DFT results

interstitial oxygen near the interface between amorphous SiO2 and the underlying amorphous InGaZnO4, 0.4 Å into the amorphous InGaZnO4 from interface 2, bonded to 1 O + 1 Si at charge +1, bonded to 1 Si + 1 Zn at charge -2 by TASK (remark: one site in one model; the glass itself may hold the carrier; the defect moves or rebonds away from this site; not converged with the cell's size; the same calculation in HSE06 missed its lab check) → defect level (0/-2) above EV of a-InGaZnO4 0.60 eV
substitutional carbon (C_O) near the interface in an amorphous Al2O3-on-InGaZnO4 stack, both layers amorphous, depth in a-InGaZnO4 = 1.2 Å, relative to interface 1 by TASK (remark: one site in one model; a metastable level in HSE06; the glass itself may hold the carrier; includes a wider rearrangement of the stack; the same calculation in HSE06 missed its lab check) → defect level (+3/+2) above EV of a-InGaZnO4 1.60 eV, defect level (+2/+1) above EV of a-InGaZnO4 1.94 eV, defect level (+1/0) above EV of a-InGaZnO4 1.94 eV
interstitial hydrogen near the interface between amorphous HfO2 and the underlying amorphous InGaZnO4, within amorphous HfO2, 0.3 Å off interface 1, attached to 1 O in charge state q = +1, to 1 In and 1 Zn in charge state q = -1 by r²SCAN (remark: one site in one model; one charge is only metastable; its depth differs with its charge; the same calculation in HSE06 missed its lab check) → defect level (+1/-1) above EV of a-InGaZnO4 2.71 eV